Calculated properties

AgBi3O4Br2 (space group Amm2, #38), (110) face, 5.9 Å thin film; HSE12; electron affinity: 2.58 eV
HgGa4Sb4Te (space group R3m), (11-20) surface, 4.4 Å film; DFT (PBEsol); electron affinity: 3.92 eV
CsYSnCl6 (space group P312, #149), (11-20) face, 3.6 Å thin film; hybrid DFT (HSE06); electron affinity: 3.00 eV
LaPbO2Cl (space group P21/m, #11), (010) face, 8.2 Å thin film; PBEsol+D3; electron affinity: 1.68 eV
In3GaP3Sb (space group Amm2, #38), (010) face, 20.9 Å thin film; HISS; electron affinity: 4.04 eV
AuPS2, neutral S-on-P antisite (S_P) in a sheet, cell size N_atoms = 32; N12-SX; electron affinity: 5.29 eV
HgPtCl6 (space group C2/m, #12), free-standing 2D crystal, 1 layer thick; vdW-DF2; electron affinity: 5.56 eV
CaCu2GeSe4 (space group I-42m, #121), (100) face, 15.2 Å thin film; HSE12s; electron affinity: 3.78 eV
laurionite-type BaHOCl, (010) face, 9.5 Å thin film; vdW-DF-cx; electron affinity: 0.45 eV
W2Se3Te, sheet; hybrid DFT (HSE06) (remark: doubtful); electron affinity: 5.09 eV
Ba2PbF6 (space group Immm, #71), (100) face, 8.6 Å thin film; DFT (PBEsol); electron affinity: 0.82 eV
ZnV2O6 (zinc metavanadate) (space group Amm2, #38), (110) face, 5.6 Å thin film; HISS; electron affinity: 5.17 eV